[HSE06] monoclinic Li₄O₆TiZr (C2): calculated band gap = 4.61 eV